First-principles data

Q: What does PBEsol give for Pt4Sr5 (C2/m)?
A: The cell volume per atom is 28.2 Å^3/atom.